Computed values

With DFT-r2SCAN, we obtain for the (100) surface of triclinic CuWO4 (P-1) (9.3 Å film) (remark: not the ground state; doubtful: the run may have ended in a false, metastable or unconverged electronic or spin state) a largest spin moment on one atom of 0.610 μB.

With DFT-r2SCAN, we obtain for the (10-10) facet of Y₂Rh₃Si (#194) (thickness t = 14.2 Å) a work function of 3.22 eV.

Calculations on the (100) facet of BaMgAg₂In (#119) (thickness t = 6.8 Å) with GAM (remark: doubtful: it includes the strain energy of another functional's geometry) yield a surface energy of 0.53 J/m2.

Calculations on S at the N position (S_N) in Lu₂C₃N₆ (#155) (1 out of 24) with AM05 yield a calculated gap between filled and empty levels of 0.714 eV.

Calculations on Rh at the Co position (Rh_Co) (next to 2 Co, 4 Fe and 6 Pd) in Fe₂Co₃Pd₃ (#115) (1 out of 12) with DFT-PBEsol yield a lattice constant a of 3.704 Å, a lattice constant c of 7.290 Å, a mean distance from the doped site to its 12 nearest neighbours of 2.637 Å and a change in volume per atom of 0.981 %.

Calculations on Sb at the Se position (Sb_Se) (next to 1 Sn and 2 V) in VSnS₂Se₂ (#8) (1 out of 12) with r2SCAN+D3(BJ) yield a lattice constant a of 13.19 Å, a lattice constant b of 3.637 Å, a lattice constant c of 6.487 Å, a mean distance from the doped site to its 3 nearest neighbours of 2.775 Å and a change in volume per atom of 1.151 %.

Calculations on the neutral W vacancy (V_W) (next to 2 Ti and 6 W) in Ti₃W₅ (#12) (calculated in a cell of 24 atoms) with DFT (LDA) yield a density of states within about 0.4 eV of the Fermi level of 1.063 states/eV per atom.

With DFT-HSE06, we obtain for N substituting for O (site 2 of 2) in LuH2O2Cl (Pnma) (6.25% N) a lattice constant a of 12.93 Å, a lattice constant b of 3.522 Å, a lattice constant c of 6.234 Å, a mean distance from the doped site to its nearest neighbour of 1.019 Å and a change in volume per atom of 1.148 %.

Calculations on Bi at the Pd position (Bi_Pd) in Pd₂B (#58) (1 out of 16) with PET-OMat-S (machine-learned potential) yield a substitution energy of 2.73 eV.

Calculations on the (010) surface of PbSnS2 (C2/m) (8.2 Å film) with DFT-r2SCAN yield a mean distance to the nearest neighbour of 2.652 Å, a distance between the film's outermost nuclei of 6.752 Å and a shortest distance between two atoms of 2.611 Å.

Calculations on Co₂PdNi₂ (#166) with EAM (force field) (remark: without LO-TO splitting) yield a highest zone-center phonon of 296 cm-1.

With DFT-r2SCAN, we obtain for Pb at the Bi position (Pb_Bi) in LaBiO₂Te (#107) (1 out of 5) a lattice constant a of 4.076 Å, a lattice constant c of 13.20 Å, a mean distance from the doped site to its 4 nearest neighbours of 2.523 Å and a change in volume per atom of 2.921 %.